Simulation summary

- hexagonal GaN, interstitial ruthenium atom (Ru_i), net spin 0 μB at charge +2 and 1 μB at charge +1: r²SCAN (remark: one charge is never the lowest (negative U); from an extrapolated curve; such barriers missed their lab check, and real ones can be far lower) ΔE_b for electron capture, q = +2 (classical, from potential energy curves along the configuration coordinate) 0.07 eV, nonradiative electron capture barrier in the Marcus approximation, charge state +2 before capture 0.08 eV, Marcus hole-capture barrier, q = +1 0.42 eV